Simulation summary

DFT (r2SCAN) run on CdCu2Se2SiTe2 [Fmm2, #42], (113) surface plane finished: surface energy σ = 0.37 J/m²
DFT (r2SCAN) run on wurtzite cadmium oxide finished: theoretical density = 6.56 g/cm3, cohesive energy (E_coh) = 3.13 eV atom⁻¹ [experiment: CdO (cubic, Fm-3m): density 8150 kg/m³ (298 K); CdO (rocksalt, Fm-3m): cohesive energy 3.2 eV per atom]
r2SCAN+rVV10 run on NiSe6SnY2 [P2_1/c, #14] finished: E_f = -1.23 eV atom⁻¹
DFT (r2SCAN) run on Ni3Pd4 [I4/mmm, #139], (107) surface plane finished: E_vac − EF = 4.75 eV
DFT (r2SCAN) run on Mg2O3Zr [I-4m2, #119] finished: E_f = -2.89 eV atom⁻¹
DFT (r2SCAN) run on BaFeMnS4 [C2/m, #12] (remark: the magnetic order is undecided) finished: maximum local magnetic moment = 3.61 Bohr magnetons, magnetisation μ0M = 0.00 T, energy of the lowest non-ferromagnetic order relative to the ferromagnetic state = -85 meV per magnetic atom
r2SCAN+rVV10 run on AgSb2TaTe6 [P-1, #2], spin-unpolarized finished: theoretical density = 7.32 g/cm3, cohesive energy (E_coh) = 3.38 eV atom⁻¹, density of states at the Fermi level = 0.26 per eV per atom
DFT (r2SCAN) run on C3Mg4SeY2 [P-3m1, #164] finished: E_f = -0.48 eV atom⁻¹